DFT results

compound, space group, functional, product of resistivity and electron mean free path along the least favourable axis [×10⁻¹⁶ Ω m²]
hexagonal Nb-Rh-Al compound NbRhAl, "P6_3/mmc, #194", r²SCAN, 15.2